First-principles data

wurtzite zinc monosulfide (P6₃mc, #186), Zn-site Hf (Hf_Zn), 1/18 substitution | PBEsol+SOC (remark: doubtful: the moment doesn't fit the electron count, so bands are partly filled on this k-mesh) | M_tot per cell 1.717 μB | max. atomic spin moment m_s 0.845 μB | magnitude of the largest atomic orbital magnetic moment 0.209 μB
rhombohedral RaB₂SnO₆ (R3̄, #148), O-site P (P_O), 1/18 substitution | r²SCAN (remark: doubtful: the cell isn't fully relaxed) | M_tot per cell 1 μB | max. atomic spin moment m_s 0.317 μB
monoclinic AgGaSe₂O₈ (C2/m, #12), Se-site vanadium, 1/8 substitution | r2SCAN+D3(BJ) | M_tot per cell 1 μB | max. atomic spin moment m_s 0.224 μB
LiNbO3-type zinc metatitanate (R3c, #161), O-site As (As_O), 1/24 substitution | SCAN+rVV10 | M_tot per cell 1 μB | max. atomic spin moment m_s 0.343 μB
rhombohedral Al₆C₃N₂ (R3̄m, #166), Al-site Si (Si_Al) (next to 1 C and 3 N), 1/24 substitution | PBEsol (remark: doubtful) | M_tot per cell 0.125 μB | max. atomic spin moment m_s 0.003 μB
monoclinic Ba₂V₃O₉ (P2₁, #4), Ba-site K (K_Ba) (10-fold site), 1/4 substitution | r2SCAN+rVV10 | M_tot per cell 1 μB | max. atomic spin moment m_s 0.619 μB
trigonal Hf₃Zr₂SSe₉ (P3m1, #156), Se-site Cl (Cl_Se) (site 1 of 9), 1/36 substitution | rVV10 (remark: doubtful) | M_tot per cell 0.292 μB | max. atomic spin moment m_s 0.050 μB
Li2O (Fm-3m), Ru substituting for Li, 1 in 32 | Hartree-Fock | M_tot per cell 3 μB | max. atomic spin moment m_s 2.532 μB
BaSrSi (Pnma), neutral Sr vacancy, 24-atom cell | PBEsol (remark: doubtful: the moment doesn't fit the electron count, so bands are partly filled on this k-mesh) | M_tot per cell 1.131 μB | max. atomic spin moment m_s 0.176 μB
trigonal Ga₅Al₃Se₇S (P3m1, #156), Se-site P (P_Se) (site 3 of 7), with 14.3% phosphorus | r2SCAN+rVV10 (remark: doubtful) | M_tot per cell 0.225 μB | max. atomic spin moment m_s 0.070 μB
Ni2Mo3O8 (P63mc), Ga substituting for Ni (4-fold site), 1 in 4 | mBEEF (remark: doubtful: the moment doesn't fit the electron count, so bands are partly filled on this k-mesh) | M_tot per cell 6.529 μB | max. atomic spin moment m_s 1.664 μB
monoclinic SrAgVO₄ (P2₁/m, #11), vanadium-site Mo (Mo_V), 1/4 substitution | BEEF-vdW | M_tot per cell 0.991 μB | max. atomic spin moment m_s 0.405 μB